DFT results

the Al vacancy on Al-terminated D023 Al3Zr(110), ideal cut, lowest-energy termination; PBEsol (remark: the same calculation in r2SCAN missed its lab check on pure metals' adatoms); migration barrier (along [-110]): 1.15 eV; activation energy of diffusion, formation plus migration (along [-110], stoichiometric crystal at 300 °C): 1.86 eV; migration barrier (across [-110]): 1.35 eV; activation energy of diffusion, formation plus migration (across [-110], stoichiometric crystal at 300 °C): 2.06 eV
gas-phase dissociative electron attachment e⁻ + PH(tBu) → P(tBu) + H⁻; B2GP-PLYP-D3(BJ)//ωB97X-D3(BJ) (remark: not checked against measurements); thermochemical threshold energy at 0 K: 2.64 eV
amorphous InGaZnO4 of low density (5.53 g/cm³), Ga atom (bonded to 4 O; to 5 O without the defect; 2.24 Å from the defect) at an O vacancy (charge +2; the missing O was bonded to 2 Ga and 3 Zn; nearest metals Zn at 2.1 Å, Ga at 2.2 Å, Zn at 2.4 Å, Zn at 2.4 Å and Ga at 2.8 Å); r2SCAN (remark: not checked against measurements; a learned potential made the glass; includes a lasting rearrangement of the glass; without the cell's charged background, about 0.2 eV higher per unit of positive charge; with the core hole its sign may differ); initial-state Ga 1s binding-energy shift (relative to its element's mean in the defect-free film): 0.31 eV; initial-state Ga 1s binding-energy shift (relative to the same atom without the defect): 0.29 eV
HfGeTe (space group P4/nmm), r2SCAN-optimized geometry; PBEsol + Boltzmann transport with a constant mean free path (remark: not checked against measurements); transverse orbital magnetoresistance Δρ/ρ (averaged over three axes, with field times mean free path at 100 T nm): 3.2 %; transverse orbital magnetoresistance Δρ/ρ (averaged over three axes, with field times mean free path at 1000 T nm): 100 %; longitudinal orbital magnetoresistance Δρ/ρ (averaged over three axes, with field times mean free path at 100 T nm): 2.9 %; longitudinal orbital magnetoresistance Δρ/ρ (averaged over three axes, with field times mean free path at 1000 T nm): 63 %
Ni2GeP (space group Pbcm), crystal structure from r²SCAN, lattice constants ordered c < b < a; HSE06 + Boltzmann transport with a constant mean free path (remark: not checked against measurements); transverse orbital magnetoresistance Δρ/ρ (averaged over three axes, with field times mean free path at 100 T nm): 4.2 %; transverse orbital magnetoresistance Δρ/ρ (averaged over three axes, with field times mean free path at 1000 T nm): 77 %; longitudinal orbital magnetoresistance Δρ/ρ (averaged over three axes, with field times mean free path at 100 T nm): 2.2 %; longitudinal orbital magnetoresistance Δρ/ρ (averaged over three axes, with field times mean free path at 1000 T nm): 27 %
amorphous SiO2 with 4.1 OH/nm², Mo(CO)6 adsorbed on a full inhibitor layer of 2,2,6,6-tetramethyl-3,5-heptanedione (enol) (bound by Hthd + OH* → C11H19O2* + H2O; 1.4 per nm²), at a gas pressure of 10 Pa, in a 1.45 nm² simulation cell; transition-state theory on HSE06-D3(BJ)//r2SCAN+rVV10 (remark: not checked against measurements; one patch of a glass that a learned potential made; the reference layer relaxed to a lower form; the slab has a lower form; with estimated vibrations); log10 of the equilibrium fractional coverage by the intact molecule, ignoring reactions (250 °C): -7.6
a-SiCN:H with 39 at.% H (modeled as Si36N22C28H54), reaction Si-N + H2S → Si-SH + H-N of one molecule with one Si-N bond, minimum over the sampled bonds of this type; r2SCAN+rVV10 (remark: this method missed its lab check on reaction energies; the glass is a bond-switching model); reaction energy (from the free gas and the empty glass, negative if favourable): -1.25 eV
Zr4Al3 (space group P6/mmm), 0.2 at% Al above stoichiometry; r2SCAN + dilute-defect thermodynamics (remark: this method missed its lab check on diffusion in compounds; a lower path may exist); effective activation energy at 300 °C of diffusion by the Zr vacancy, formation plus migration (in the basal plane): 4.59 eV; effective activation energy at 300 °C of diffusion by the Al interstitial, formation plus migration (in the basal plane): 3.66 eV; effective activation energy at 300 °C of diffusion by the Zr interstitial, formation plus migration (in the basal plane): 6.03 eV